Task: estimate the r2SCAN result for ordered Hf0.75Zr0.25O2 (1-12) in P-1, no. 2.
Answer: surface energy 1.44 J/m2

Task: estimate the r2SCAN result for the (210) surface of rock-salt PbSe in Fm-3m.
Answer: surface energy 0.30 J/m2

Task: estimate the r2SCAN result for ReB2-type manganese diboride (20-21).
Answer: surface energy 2.70 J/m2

Task: estimate the r2SCAN result for holmium pyrogermanate pyrochlore (331) (remark: may be polar).
Answer: surface energy 1.63 J/m2

Q: What does RPBE give for SrPd3P2 (31-2) in C2/m, no. 12?
A: The surface energy is 0.65 J/m2.

Task: estimate the r2SCAN result for monoclinic aluminium niobate (110) in C2/m, no. 12.
Answer: surface energy 0.80 J/m2

Q: What does r2SCAN+rVV10 give for the (001) surface of BiVO4 in Pbcn?
A: The surface energy is 0.66 J/m2.

Task: estimate the r2SCAN result for RhPtBe2 (331) in Fm-3m, no. 225.
Answer: surface energy 2.76 J/m2

Task: estimate the r2SCAN result for Ba3Ag4Sn4 (107) in Immm, no. 71.
Answer: surface energy 0.64 J/m2

Q: What does r2SCAN+rVV10 give for ZnIn2SnP4 (101) in I-4, no. 82?
A: The surface energy is 1.03 J/m2.

Task: estimate the r2SCAN result for the (041) surface of Be15CrO16 in Cm.
Answer: surface energy 1.27 J/m2

Task: estimate the r2SCAN+U+rVV10 result for the (111) surface of Rb2LiMoCl6 in Fm-3m.
Answer: surface energy 0.30 J/m2